GdAgCu4 (F-43m): theory against experiment

Lattice constant a. Calculations give 7.053 Å with GGA-PBEsol. Experiment gives 7.163 Å (AuBe5 type, powder, X-ray diffraction).